Calculated properties

[DFT-r2SCAN] K2Li2TiS4 (space group P4_2/mcm): quadrupole coupling size (Li) = 0.049 MHz, highest NQR line (Li) = 0.026 MHz, field gradient Vzz (Ti) = 0.008 ×10²¹ V/m², field gradient's asymmetry (Ti) = 0.00, quadrupole coupling size (Ti) = 0.049 MHz, highest NQR line (Ti) = 0.011 MHz
[DFT-r2SCAN] Ba3LaInW2O12 (space group R3m): quadrupole coupling size (In) = 18.3 MHz, highest NQR line (In) = 3.05 MHz
[DFT-r2SCAN] NaTa(AsO4)2 (space group C2/m): quadrupole coupling size (Ta) = 1036 MHz, highest NQR line (Ta) = 210 MHz, field gradient Vzz (As) = -13.4 ×10²¹ V/m², field gradient's asymmetry (As) = 0.23, quadrupole coupling size (As) = 100 MHz, highest NQR line (As) = 50.6 MHz
[DFT-r2SCAN] LaOs4B4 (space group P4_2/n): quadrupole coupling size (B) = 1.37 MHz, highest NQR line (B) = 0.708 MHz
[DFT-r2SCAN] Sr5Ga2Sb (space group I4/mcm): quadrupole coupling size (Sb) = 39.7 MHz, highest NQR line (Sb) = 11.9 MHz
[DFT-r2SCAN] KBaYB6O12 (space group R3): quadrupole coupling size (Ba) = 41.3 MHz, highest NQR line (Ba) = 20.7 MHz, field gradient Vzz (Y) = -6.71 ×10²¹ V/m², field gradient's asymmetry (Y) = 0.00
[DFT-r2SCAN] Sc2CoPt (space group P4/mmm): quadrupole coupling size (Co) = 15.8 MHz, highest NQR line (Co) = 3.39 MHz
[DFT-r2SCAN] Sc2HfGa6 (space group P6/mmm): quadrupole coupling size (Hf) = 1218 MHz, highest NQR line (Hf) = 261 MHz, field gradient Vzz (Ga) = 3.27 ×10²¹ V/m², field gradient's asymmetry (Ga) = 0.10, quadrupole coupling size (Ga) = 13.5 MHz, highest NQR line (Ga) = 6.78 MHz
[r2SCAN+rVV10] C4H6N4O2 (space group Cmcm): quadrupole coupling size (N) = 4.50 MHz, highest NQR line (N) = 3.70 MHz
[DFT-r2SCAN] PdCuAg2 (space group Pmma): quadrupole coupling size (Cu) = 5.85 MHz, highest NQR line (Cu) = 3.35 MHz
[DFT-r2SCAN] Ba2CaUO6 (space group P2_1/c): quadrupole coupling size (Ca) = 0.499 MHz, highest NQR line (Ca) = 0.101 MHz, field gradient Vzz (U) = -7.94 ×10²¹ V/m², field gradient's asymmetry (U) = 0.91
[DFT-r2SCAN] SrPd2Al (space group R-3m): quadrupole coupling size (Pd) = 107 MHz, highest NQR line (Pd) = 32.0 MHz, field gradient Vzz (Al) = 3.33 ×10²¹ V/m², field gradient's asymmetry (Al) = 0.00, quadrupole coupling size (Al) = 11.8 MHz, highest NQR line (Al) = 3.54 MHz